amorphous InGaZnO4 of low density (5.53 g/cm³), Ga atom (neighbours O at 1.78, 1.86 and 1.89 Å; nearest metal In at 2.89 Å; 1.71 Å from the defect) with the most spin in its sphere at an O vacancy (charge +1; the missing O was bonded to 1 In and 2 Ga; nearest metals Ga at 1.7 Å, In at 1.8 Å, Ga at 2.5 Å, Zn at 3.4 Å and In at 3.4 Å) | LAK on r2SCAN geometries (remark: a learned potential made the glass; this form is never the stable one in HSE06) | s-projected atomic spin population (PAW sphere): 0.063 electrons | p-projected spin density integrated over the atomic PAW sphere: 0.085 electrons | d spin density integrated over the atom's PAW sphere: 0.013 electrons
a-GaZnO (Ga:Zn = 1:1), Zn atom (neighbours O at 1.95, 1.97, 1.98 and 2.00 Å; nearest metal Zn at 2.72 Å; 4.87 Å from the defect) at an O vacancy holding one H (charge 0; as H on metal; the missing O was bonded to 2 Ga and 2 Zn; nearest metals Ga at 1.8 Å, Ga at 1.8 Å, Zn at 2.3 Å, Zn at 2.3 Å and Zn at 3.5 Å) | r²SCAN (remark: a learned potential made the glass; this form is never the stable one in HSE06) | s-projected atomic spin population (PAW sphere): 0.004 electrons | p-projected spin density integrated over the atomic PAW sphere: 0.003 electrons | d spin density integrated over the atom's PAW sphere: 0.001 electrons
amorphous In-Ga-Zn oxide (In:Ga:Zn = 1:2:1), In atom (neighbours O at 2.09, 2.11, 2.15, 2.17 and 2.34 Å; nearest metal Ga at 3.04 Å; 4.83 Å from the defect) at an O vacancy holding two H (charge +1; as H2; the missing O was bonded to 1 In, 1 Ga and 1 Zn; nearest metals Ga at 2.0 Å, Zn at 2.0 Å, In at 2.9 Å, Ga at 3.1 Å and Ga at 3.2 Å) | r²SCAN (remark: a learned potential made the glass; this form is never the stable one in HSE06) | s-projected atomic spin population (PAW sphere): 0.004 electrons | p-projected spin density integrated over the atomic PAW sphere: 0.000 electrons | d spin density integrated over the atom's PAW sphere: 0.000 electrons
In-Ga-Zn oxide (amorphous, 1:3:6 metal atomic ratio), O atom (neighbours Ga at 1.82 Å (which has 3 O), Zn at 1.89 Å (4 O), Zn at 1.91 Å (4 O); 2.72 Å from the defect) at an O vacancy (charge +1; the missing O was bonded to 1 Ga and 3 Zn; nearest metals Ga at 1.8 Å, Zn at 1.9 Å, Zn at 2.3 Å, Zn at 2.7 Å and Zn at 3.0 Å) | LAK on r2SCAN geometries (remark: a learned potential made the glass; this form is never the stable one in HSE06) | s-projected atomic spin population (PAW sphere): 0.005 electrons | p-projected spin density integrated over the atomic PAW sphere: 0.069 electrons
amorphous Ga2O3, O atom (neighbours Ga at 1.85 Å (which has 4 O), Ga at 1.86 Å (5 O), Ga at 2.11 Å (6 O); 2.23 Å from the defect) at an O vacancy (charge +1; the missing O was bonded to 4 Ga; nearest metals Ga at 1.7 Å, Ga at 2.1 Å, Ga at 2.2 Å, Ga at 2.3 Å and Ga at 3.3 Å) | HSE06 on r2SCAN geometries (remark: a learned potential made the glass; this form is never the stable one in HSE06) | s-projected atomic spin population (PAW sphere): 0.008 electrons | p-projected spin density integrated over the atomic PAW sphere: 0.052 electrons
In-Ga-Zn oxide (amorphous, 2:1:3 metal atomic ratio), In atom (neighbours O at 2.08, 2.12, 2.15, 2.22 and 2.23 Å; nearest metal Ga at 3.13 Å; 4.61 Å from the defect) at an O vacancy (charge +1; the missing O was bonded to 1 Ga and 2 Zn; nearest metals Ga at 1.7 Å, Zn at 2.0 Å, Zn at 2.1 Å, Zn at 3.0 Å and Ga at 3.5 Å) | r²SCAN (remark: a learned potential made the glass; this form is never the stable one in HSE06) | s-projected atomic spin population (PAW sphere): 0.003 electrons | p-projected spin density integrated over the atomic PAW sphere: 0.001 electrons | d spin density integrated over the atom's PAW sphere: 0.001 electrons
In-Ga-Zn oxide (amorphous, 3:1:1 metal atomic ratio), O atom (neighbours In at 2.07 Å (which has 4 O), In at 2.22 Å (5 O), In at 2.25 Å (6 O), In at 2.35 Å (6 O); 2.72 Å from the defect) at an O vacancy (charge +1; the missing O was bonded to 3 In; nearest metals In at 2.1 Å, In at 2.1 Å, In at 2.1 Å, Ga at 3.5 Å and In at 3.8 Å) | r²SCAN (remark: a learned potential made the glass; this form is never the stable one in HSE06) | s-projected atomic spin population (PAW sphere): 0.007 electrons | p-projected spin density integrated over the atomic PAW sphere: 0.074 electrons
In-Ga-Zn oxide (amorphous, 4:1:1 metal atomic ratio), In atom (neighbours O at 2.11, 2.13, 2.15, 2.18 and 2.19 Å; nearest metal In at 3.01 Å; 2.7 Å from the defect) at an O vacancy (charge +1; the missing O was bonded to 3 In; nearest metals In at 1.8 Å, In at 2.3 Å, In at 2.7 Å, In at 3.8 Å and In at 3.9 Å) | HSE06 on r2SCAN geometries (remark: a learned potential made the glass; it may ionize in a larger cell; this form is never the stable one in HSE06) | s-projected atomic spin population (PAW sphere): 0.007 electrons | p-projected spin density integrated over the atomic PAW sphere: 0.005 electrons | d spin density integrated over the atom's PAW sphere: 0.002 electrons
amorphous In-Ga-Zn oxide (In:Ga:Zn = 1:4:1), In atom (neighbours O at 2.08, 2.14, 2.16 and 2.39 Å; nearest metal Zn at 3.24 Å; 2.04 Å from the defect) with the most spin in its sphere at an O vacancy (charge +1; the missing O was bonded to 1 In, 1 Ga and 1 Zn; nearest metals In at 2.0 Å, Ga at 2.1 Å, Zn at 2.2 Å, Ga at 3.3 Å and Ga at 3.7 Å) | LAK on r2SCAN geometries (remark: a learned potential made the glass; this form is never the stable one in HSE06) | s-projected atomic spin population (PAW sphere): 0.141 electrons | p-projected spin density integrated over the atomic PAW sphere: 0.076 electrons | d spin density integrated over the atom's PAW sphere: 0.003 electrons
amorphous In-Ga-Zn oxide (In:Ga:Zn = 1:3:2), In atom (neighbours O at 2.05, 2.08, 2.14 and 2.28 Å; nearest metal Ga at 2.87 Å; 5.02 Å from the defect) at an O vacancy holding one H (charge 0; as H on metal; the missing O was bonded to 2 Ga and 1 Zn; nearest metals Ga at 1.9 Å, Zn at 1.9 Å, Ga at 2.5 Å, Ga at 3.2 Å and In at 3.4 Å) | HSE06 on r2SCAN geometries (remark: a learned potential made the glass; this form is never the stable one in HSE06) | s-projected atomic spin population (PAW sphere): 0.077 electrons | p-projected spin density integrated over the atomic PAW sphere: 0.042 electrons | d spin density integrated over the atom's PAW sphere: 0.018 electrons
In-Ga-Zn oxide (amorphous, 2:3:1 metal atomic ratio), In atom (neighbours O at 2.12, 2.13, 2.15, 2.21 and 2.24 Å; nearest metal Ga at 3.05 Å; 2.33 Å from the defect) at an O vacancy (charge +1; the missing O was bonded to 2 In and 2 Ga; nearest metals Ga at 1.9 Å, In at 2.3 Å, Ga at 2.5 Å, In at 2.8 Å and In at 3.6 Å) | r²SCAN (remark: a learned potential made the glass; it may ionize in a larger cell; this form is never the stable one in HSE06) | s-projected atomic spin population (PAW sphere): 0.011 electrons | p-projected spin density integrated over the atomic PAW sphere: 0.008 electrons | d spin density integrated over the atom's PAW sphere: 0.005 electrons
a-InGaO (In:Ga = 1:5), O atom (neighbours Ga at 1.86 Å (which has 4 O), Ga at 1.89 Å (5 O), Ga at 1.89 Å (4 O); H at 2.23 Å; 2.23 Å from the defect) at interstitial H (charge 0; as H on metal; nearest metals Ga at 2.1 Å, Ga at 2.1 Å, Ga at 2.6 Å, Ga at 3.0 Å and Ga at 3.1 Å) | LAK on r2SCAN geometries (remark: a learned potential made the glass; this form is never the stable one in HSE06) | s-projected atomic spin population (PAW sphere): 0.004 electrons | p-projected spin density integrated over the atomic PAW sphere: 0.073 electrons
a-GaZnO (Ga:Zn = 5:1), H atom (neighbours Ga at 2.02 Å (which has 4 O); nearest O at 1.88 and 2.27 Å) with the most spin in its sphere at interstitial H (charge 0; as H on metal; nearest metals Ga at 2.0 Å, Ga at 2.4 Å, Ga at 2.9 Å, Ga at 3.0 Å and Ga at 3.0 Å) | HSE06 on r2SCAN geometries (remark: a learned potential made the glass; this form is never the stable one in HSE06) | s-projected atomic spin population (PAW sphere): 0.301 electrons
In-Ga-Zn oxide (amorphous, 1:1:4 metal atomic ratio), Zn atom (neighbours O at 1.91, 1.98 and 1.99 Å; nearest metal Ga at 2.71 Å; 2.99 Å from the defect) at an O vacancy holding one H (charge 0; as H on metal; the missing O was bonded to 2 Ga and 2 Zn; nearest metals Zn at 1.4 Å, Ga at 1.9 Å, Ga at 2.3 Å, Zn at 2.6 Å and Zn at 3.0 Å) | HSE06 on r2SCAN geometries (remark: a learned potential made the glass; this form is never the stable one in HSE06) | s-projected atomic spin population (PAW sphere): 0.044 electrons | p-projected spin density integrated over the atomic PAW sphere: 0.058 electrons | d spin density integrated over the atom's PAW sphere: 0.016 electrons
a-InGaO (In:Ga = 1:1), O atom (neighbours In at 2.04 Å (which has 3 O), In at 2.07 Å (5 O), In at 2.10 Å (6 O); 2.98 Å from the defect) at an O vacancy holding one H (charge 0; as H on metal; the missing O was bonded to 1 In and 2 Ga; nearest metals In at 1.6 Å, Ga at 2.0 Å, Ga at 2.7 Å, Ga at 3.5 Å and In at 3.7 Å) | LAK on r2SCAN geometries (remark: a learned potential made the glass; this form is never the stable one in HSE06) | s-projected atomic spin population (PAW sphere): 0.005 electrons | p-projected spin density integrated over the atomic PAW sphere: 0.063 electrons
In-Ga-Zn oxide (amorphous, 2:1:1 metal atomic ratio), In atom (neighbours O at 2.07, 2.09, 2.20, 2.23, 2.26 and 2.30 Å; nearest metal In at 3.17 Å; 2.73 Å from the defect) at interstitial H (charge 0; as H on metal; nearest metals Zn at 1.7 Å, In at 2.5 Å, Ga at 2.6 Å, In at 2.7 Å and In at 2.7 Å) | LAK on r2SCAN geometries (remark: a learned potential made the glass; this form is never the stable one in HSE06) | s-projected atomic spin population (PAW sphere): -0.002 electrons | p-projected spin density integrated over the atomic PAW sphere: -0.003 electrons | d spin density integrated over the atom's PAW sphere: -0.001 electrons
In-Ga-Zn oxide (amorphous, 1:1:2 metal atomic ratio), H atom (neighbours Ga at 1.69 Å (which has 3 O), Zn at 1.85 Å (3 O), Zn at 1.92 Å (3 O); nearest O at 2.55 and 2.73 Å) at an O vacancy holding one H (charge 0; as H on metal; the missing O was bonded to 1 Ga and 3 Zn; nearest metals Zn at 1.8 Å, Ga at 1.8 Å, Zn at 2.9 Å, Zn at 3.4 Å and Zn at 3.4 Å) | HSE06 on r2SCAN geometries (remark: a learned potential made the glass; this form is never the stable one in HSE06) | s-projected atomic spin population (PAW sphere): 0.001 electrons
amorphous In-Ga oxide (In:Ga = 1:2), In atom (neighbours O at 2.12, 2.15, 2.19, 2.24 and 2.51 Å; nearest metal Ga at 2.97 Å; 3.71 Å from the defect) at an O vacancy (charge +1; the missing O was bonded to 1 In and 2 Ga; nearest metals Ga at 1.7 Å, In at 1.9 Å, Ga at 2.3 Å, In at 2.7 Å and Ga at 3.5 Å) | HSE06 on r2SCAN geometries (remark: a learned potential made the glass; this form is never the stable one in HSE06) | s-projected atomic spin population (PAW sphere): 0.031 electrons | p-projected spin density integrated over the atomic PAW sphere: 0.016 electrons | d spin density integrated over the atom's PAW sphere: 0.006 electrons
a-InZnO (In:Zn = 1:1), In atom (neighbours O at 2.11, 2.14, 2.18, 2.23 and 2.32 Å; nearest metal Zn at 3.03 Å; 4.65 Å from the defect) at an O vacancy (charge +1; the missing O was bonded to 2 In and 1 Zn; nearest metals In at 1.9 Å, In at 2.0 Å, Zn at 2.1 Å, Zn at 3.4 Å and Zn at 3.4 Å) | LAK on r2SCAN geometries (remark: a learned potential made the glass; it may ionize in a larger cell; this form is never the stable one in HSE06) | s-projected atomic spin population (PAW sphere): 0.005 electrons | p-projected spin density integrated over the atomic PAW sphere: 0.003 electrons | d spin density integrated over the atom's PAW sphere: 0.000 electrons
a-InZnO (In:Zn = 1:3), H atom (neighbours Zn at 1.85 Å (which has 4 O), Zn at 1.98 Å (4 O), In at 2.35 Å (5 O); nearest O at 2.22 and 2.36 Å) with the most spin in its sphere at interstitial H (charge 0; as H on metal; nearest metals Zn at 1.8 Å, Zn at 2.0 Å, In at 2.3 Å, In at 3.0 Å and Zn at 3.1 Å) | HSE06 on r2SCAN geometries (remark: a learned potential made the glass; the structure isn't a minimum in HSE06; this form is never the stable one in HSE06) | s-projected atomic spin population (PAW sphere): 0.248 electrons
amorphous In-Zn oxide (In:Zn = 1:2), Zn atom (neighbours O at 1.89, 1.93 and 2.03 Å; H at 1.66 Å; nearest metal Zn at 2.90 Å; 1.66 Å from the defect) at interstitial H (charge 0; as H on metal; nearest metals Zn at 1.7 Å, Zn at 1.8 Å, Zn at 2.5 Å, Zn at 3.1 Å and In at 3.3 Å) | HSE06 on r2SCAN geometries (remark: a learned potential made the glass; the structure isn't a minimum in HSE06; this form is never the stable one in HSE06) | s-projected atomic spin population (PAW sphere): -0.001 electrons | p-projected spin density integrated over the atomic PAW sphere: 0.028 electrons | d spin density integrated over the atom's PAW sphere: 0.036 electrons
amorphous In-Ga-Zn oxide (In:Ga:Zn = 2:1:2), O atom (neighbours Ga at 1.88 Å (which has 3 O), In at 2.17 Å (5 O), In at 2.18 Å (6 O), Zn at 2.44 Å (6 O); 3.19 Å from the defect) at an O vacancy holding one H (charge 0; as H on metal; the missing O was bonded to 3 In and 1 Ga; nearest metals Ga at 1.8 Å, In at 2.4 Å, In at 2.5 Å, In at 2.6 Å and Ga at 3.4 Å) | LAK on r2SCAN geometries (remark: a learned potential made the glass; it may ionize in a larger cell; this form is never the stable one in HSE06) | s-projected atomic spin population (PAW sphere): 0.006 electrons | p-projected spin density integrated over the atomic PAW sphere: 0.058 electrons
a-InZnO (In:Zn = 5:1), O atom (neighbours Zn at 1.98 Å (which has 4 O), In at 2.11 Å (4 O), In at 2.19 Å (4 O), In at 2.31 Å (6 O); 2.42 Å from the defect) at an O vacancy (charge +1; the missing O was bonded to 3 In; nearest metals In at 2.0 Å, In at 2.0 Å, In at 2.3 Å, Zn at 3.4 Å and Zn at 3.5 Å) | r²SCAN (remark: a learned potential made the glass; it may ionize in a larger cell; this form is never the stable one in HSE06) | s-projected atomic spin population (PAW sphere): 0.011 electrons | p-projected spin density integrated over the atomic PAW sphere: 0.058 electrons
a-GaZnO (Ga:Zn = 2:1), Ga atom (neighbours O at 1.82, 1.83, 1.86 and 1.93 Å; nearest metal Ga at 3.03 Å; 4.93 Å from the defect) at an O vacancy (charge +1; the missing O was bonded to 2 Ga and 1 Zn; nearest metals Ga at 1.9 Å, Zn at 2.0 Å, Ga at 2.2 Å, Ga at 3.2 Å and Ga at 3.5 Å) | r²SCAN (remark: a learned potential made the glass; this form is never the stable one in HSE06) | s-projected atomic spin population (PAW sphere): 0.003 electrons | p-projected spin density integrated over the atomic PAW sphere: 0.002 electrons | d spin density integrated over the atom's PAW sphere: 0.001 electrons